First-principles data

- clean copper (111) surface, reaction [C6H8]H* + RuO4 → [C6H8]ORuO2(OH)* at a full inhibitor layer of 1-hexyne (bound by BuCCH → C6H9* + ½ H2; 6.1 per nm²), 1.48 nm² cell, gas at 10 Pa: transition-state theory on rev-vdW-DF2//r2SCAN+rVV10 (remark: not checked against measurements; an unconfirmed saddle; each molecule is taken to wait as the bound ion; the adsorbed precursor is ionized, so this holds only at about one per cell; with estimated vibrations) log10[k(250 °C)/s⁻¹] for the adsorbed precursor state reacting 0.2
- clean ruthenium (0001) surface, reaction [C5H6O2]H* + CoCp2 → [C5H6O2]Co(C5H5)* + CpH (CoCp2 = bis(cyclopentadienyl)cobalt) at a full inhibitor layer of acetylacetone (enol) (bound by Hacac → C5H7O2* + ½ H2; 2.5 per nm²), 1.57 nm² cell, gas at 10 Pa: transition-state theory on rev-vdW-DF2//r2SCAN+rVV10 (remark: not checked against measurements; with estimated vibrations) log10 of the net rate per site in s⁻¹ at 150 °C, for this reaction in the absence of competing ones -14.8, log10 of the net rate per site in s⁻¹ at 250 °C, for this reaction in the absence of competing ones -12.1, log10 of the net rate per site in s⁻¹ at 350 °C, for this reaction in the absence of competing ones -10.3
- clean tungsten (110) surface, reaction [C3H4F3S]* + MoCl5 → Cl* + [C3H4F3S]MoCl4 at a full inhibitor layer of CF3C2H4SH (bound by CF3C2H4SH → C3H4SF3* + ½ H2; 6.1 per nm²), 1.48 nm² cell: r2SCAN+rVV10 (remark: not checked against measurements; the top may be a constrained point on the way into the layer) transition-state level, with the zero of energy at the separated reactants 4.82 eV
- a-HfO2 with a surface OH coverage of 6.7 per nm², reaction [C4H9S]* + ZrCp(NMe2)3 → NMe2* + [C4H9S]Zr(C5H5)(NMe2)2 (ZrCp(NMe2)3 = (cyclopentadienyl)tris(dimethylamido)zirconium) at a full inhibitor layer of butanethiol (bound by BuSH + OH* → C4H9S* + H2O; 3.3 per nm²), 1.19 nm² cell, gas at 10 Pa: transition-state theory on r2SCAN+rVV10 (remark: not checked against measurements; from a constrained structure, not a true saddle; one patch of a glass that a learned potential made; with estimated vibrations) log10 of the net rate per site in s⁻¹ at 150 °C, for this reaction in the absence of competing ones -11.8, log10 of the net rate per site in s⁻¹ at 250 °C, for this reaction in the absence of competing ones -10.6, log10 of the net rate per site in s⁻¹ at 350 °C, for this reaction in the absence of competing ones -9.7
- a-SiO2 with a surface OH coverage of 4.1 per nm², reaction O-[C3H9Si]* + NiCp2 → O-Ni(C5H5)* + [C3H9Si]C5H5 (NiCp2 = bis(cyclopentadienyl)nickel) at a full inhibitor layer of (dimethylamino)trimethylsilane (bound by SiMe3(NMe2) + H* → SiC3H9* + C2H7N; 2.8 per nm²), less one molecule per cell,, 1.45 nm² cell: ωB97M-V//r2SCAN+rVV10 (remark: not checked against measurements; one patch of a glass that a learned potential made; the slab has a lower form) adsorbed-product state energy with respect to the isolated reactants 1.47 eV
- TiN(111) slab with NH groups filling all the positions that would continue the N sublattice, reaction Mo(CO)6 → Mo(CO)5* + CO, 0.93 nm² cell, gas at 10 Pa: transition-state theory on optB88-vdW//r2SCAN+rVV10 (remark: r2SCAN+rVV10 missed its lab check on sticking probabilities; a lower path may exist) log10 of the net rate per site in s⁻¹ at 150 °C, for this reaction in the absence of competing ones -7.7, log10 of the net rate per site in s⁻¹ at 250 °C, for this reaction in the absence of competing ones -6.0, log10 of the net rate per site in s⁻¹ at 350 °C, for this reaction in the absence of competing ones -4.9, log10 of the net rate per site in s⁻¹ at 450 °C, for this reaction in the absence of competing ones -4.0
- bare NiAl(110), reaction MoO2Cl2 → MoO2Cl2* (between the inhibitors) at a full inhibitor layer of butanethiol (bound by BuSH → C4H9S* + ½ H2; 6.5 per nm²), less one molecule per cell,, 0.92 nm² cell: r2SCAN+rVV10 (remark: not checked against measurements; the adsorbed precursor is ionized, so this holds only at about one per cell; the reference layer relaxed to a lower form; the top may be a constrained point on the way into the layer) Ea from the adsorbed state 0.82 eV
- disordered RuO2/Ru(0001) with 3.8 OH nm⁻², a stand-in for ruthenium's native oxide, reaction Ru(EtCp)2 → C14H17Ru* + H* (by C-H scission; Ru(EtCp)2 = bis(ethylcyclopentadienyl)ruthenium), 1.57 nm² cell: rev-vdW-DF2//r2SCAN+rVV10 (remark: r2SCAN+rVV10 missed its lab check on barriers; an approximate top, which may be no true saddle; its electronic state is in doubt; one patch of a glass that a learned potential made) Ea from the adsorbed state 0.84 eV, transition-state level, with the zero of energy at the separated reactants -0.19 eV
- amorphous Si3N4 with 4.3 NH2 and 4.3 NH per nm², reaction Ru(tmm)(CO)3 → Ru(tmm)(CO)2* + CO (Ru(tmm)(CO)3 = tricarbonyl(trimethylenemethane)ruthenium) at a full inhibitor layer of pinacolborane (bound by HBpin + H* → BC6H12O2* + H2; 1.7 per nm²), less one molecule per cell,, 1.16 nm² cell: optB88-vdW//r2SCAN+rVV10 (remark: not checked against measurements; its edge-sharing tetrahedra may be unusually reactive; one patch of a glass that a learned potential made; the slab has a lower form) adsorbed-product state energy with respect to the isolated reactants -0.26 eV, overall reaction energy, separated reactants to separated products 0.16 eV
- OH-terminated a-MoO3 (4.1 OH/nm²) as a model for molybdenum native oxide, reaction C4H12NSi* + H2O → C4H13NOSi + H* at a full inhibitor layer of bis(dimethylamino)dimethylsilane (bound by SiMe2(NMe2)2 + H* → SiC4H12N* + C2H7N; 2.0 per nm²), 1.46 nm² cell, gas at 10 Pa: transition-state theory on r2SCAN+rVV10 (remark: this method missed its lab check on layers' densities and losses; from a constrained structure, not a true saddle; one patch of a glass that a learned potential made; with estimated vibrations) log10 of the net rate per site in s⁻¹ at 150 °C, for this reaction in the absence of competing ones -3.2, log10 of the net rate per site in s⁻¹ at 250 °C, for this reaction in the absence of competing ones -1.3, log10 of the net rate per site in s⁻¹ at 350 °C, for this reaction in the absence of competing ones 0.0, log10 of the net rate per site in s⁻¹ at 450 °C, for this reaction in the absence of competing ones 0.9
- clean molybdenum (110) surface, reaction CoCp(CO)2 → Co(C5H5)(CO)* + CO* (CoCp(CO)2 = dicarbonyl(cyclopentadienyl)cobalt), 1.12 nm² cell, gas at 10 Pa: transition-state theory on rev-vdW-DF2//r2SCAN+rVV10 (remark: this method missed its lab check on sticking probabilities; a structure isn't fully relaxed; the adsorbed molecule has a nearly broken bond; the product can fall back, so it assumes a further step that takes 1 s) log10 of the net rate per site in s⁻¹ at 150 °C, for this reaction in the absence of competing ones 0.3, log10 of the net rate per site in s⁻¹ at 250 °C, for this reaction in the absence of competing ones 0.5, log10 of the net rate per site in s⁻¹ at 350 °C, for this reaction in the absence of competing ones 0.5, log10 of the net rate per site in s⁻¹ at 450 °C, for this reaction in the absence of competing ones 0.6
- amorphous TiO2 with 4.1 OH per nm², carrying the product of O-H* + Ru(chd)(CO)3 → O-Ru(CO)3(chd·H)*, reaction Ru(CO)3(chd·H)* + H2 → Ru(CO)2(chd·H)(H2)* + CO, 1.46 nm² cell: HSE06-D3(BJ)//r2SCAN+rVV10 (remark: not checked against measurements; one patch of a glass that a learned potential made) adsorbed-product state energy with respect to the isolated reactants 0.71 eV, overall reaction energy, separated reactants to separated products 0.92 eV, by-product desorption energy 0.20 eV
- clean tantalum (110) surface, reaction RuO4 → Ru* + O* + O* + O* + O* (in which further bonds part too), 1.23 nm² cell, gas at 10 Pa: transition-state theory on rev-vdW-DF2//r2SCAN+rVV10 (remark: this method missed its lab check on sticking probabilities; a higher saddle may lie on the way; a lower, reacted state exists; a structure isn't fully relaxed; other bonds change too) log10 of the net rate per site in s⁻¹ at 150 °C, for this reaction in the absence of competing ones 4.3, log10 of the net rate per site in s⁻¹ at 250 °C, for this reaction in the absence of competing ones 4.3, log10 of the net rate per site in s⁻¹ at 350 °C, for this reaction in the absence of competing ones 4.2, log10 of the net rate per site in s⁻¹ at 450 °C, for this reaction in the absence of competing ones 4.2
- wurtzite CoO(0001) with 5.7 bridging OH per nm² (a model of cobalt's native oxide), reaction Ru(tmm)(CO)3 → C7H5O3Ru* + H* (by C-H scission, and then H2O leaves to the gas; Ru(tmm)(CO)3 = tricarbonyl(trimethylenemethane)ruthenium) at a full inhibitor layer of (dimethylamino)trimethylsilane (bound by SiMe3(NMe2) + H* → SiC3H9* + C2H7N; 2.8 per nm²), 1.40 nm² cell: r2SCAN+rVV10 (remark: not checked against measurements; an unconfirmed saddle) transition-state level, with the zero of energy at the separated reactants 2.57 eV, Ea from the adsorbed state 2.95 eV, inhibitor-induced shift in transition-state energy (inhibited minus uninhibited surface, each at its best site) 2.34 eV
- amorphous WO3, OH coverage 4.1 nm⁻² (native WOx model), reaction C4H10O3P* + H2O → BuPO3H2 + OH* at a full inhibitor layer of butylphosphonic acid (bound by BuPO3H2 + OH* → PC4H10O3* + H2O; 1.4 per nm²), 1.46 nm² cell, gas at 10 Pa: transition-state theory on r2SCAN+rVV10 (remark: this method missed its lab check on layers' densities and losses; one patch of a glass that a learned potential made; with estimated vibrations) activation energy from the local Arrhenius slope for gaseous product desorption at 250 °C 1.24 eV, lg(A/s⁻¹), desorption of the gaseous product, T = 250 °C 19.4, log10 of the desorption rate constant of the gaseous product in s⁻¹ at 250 °C 7.4
- hydroxylated (-111) surface of monoclinic ZrO2, with 4.5 bridging OH groups per nm², reaction O-H* + MoO2(acac)2 → O-MoO(OH)(acac)2* (MoO2(acac)2 = bis(acetylacetonato)dioxomolybdenum), 1.33 nm² cell: r2SCAN+rVV10 (remark: not checked against measurements; other bonds change too) energy of the adsorbed products relative to the separated reactants, with surface annealing -2.03 eV